Formula	Space group	System	Functional	Remark	Result
CaAu2Al(11-20) slab	R-3m	film thickness 4.5 Å	rev-vdW-DF2	-	work function Φ 3.40 eV
Ga8P5As3	R3m	neutral P vacancy (site 2 of 5), pure-element reservoirs, 48-atom supercell	PBEsol	-	formation energy E_f 3.41 eV
VWCr2	Fm-3m	-	r2SCAN	-	ΔHf 0.07 eV per atom
CaMn4Al8	I4/mmm	neutral Al-on-Mn antisite defect, supercell of 26 atoms	LDA	not the ground state; doubtful	N(E) within ~0.4 eV of EF 0.667 states/eV per atom